Computed values

DFT-PBEsol predicts that the (110) surface of Y5CuGa4 in P4/mmm (7.4 Å film) has an electronic density of states near the Fermi level (within about 0.2 eV) of 0.985 states/eV per atom.

DFT-r2SCAN predicts that LaRhNiSi$_{2}$ in I$\bar{4}$m2 has a formation energy of -0.91 eV per atom.

r2SCAN+D3(BJ) gives a C$_{N}$ center in VNCl$_{4}$ in P$\bar{1}$ (1 of 6 replaced) (remark: doubtful: differences from other cells or methods may come from unequal k-meshes, smearings or other settings) a highest spin moment of any atom of 0.538 μ_B.

DFT-PBEsol predicts that TlCdSbBr$_{6}$ in P312 has an elastic-constant Debye temperature T$_{D}$ of 107.4 K.

HISS gives Hf$_{4}$NbC$_{5}$ in C2/m an electronic density of states near the Fermi level (within about 0.4 eV) of 0.142 states/eV per atom.

DFT-r2SCAN predicts that a Ge$_{In}$ center (site 2 of 2) in In$_{3}$AlAs$_{2}$Sb$_{2}$ in Amm2 (1 of 12 replaced) (remark: doubtful) has a substitutional energy of 1.21 eV.

As measured, CdF2 (Fm-3m) has an ionisation energy of 11.7 eV (photoemission threshold, Ar-sputtered and annealed surface, UPS). WC gives the (110) surface plane of cadmium fluoride in P4$_{2}$/mnm (10.8 Å thick) a VBM depth below vacuum of 7.89 eV.

r2SCAN+D3(BJ) gives the (100) surface plane of Sn$_{3}$Ge$_{2}$Si in I$\bar{4}$m2 (6.5 Å film with H-terminated surfaces) a calculated energy gap of 1.39 eV.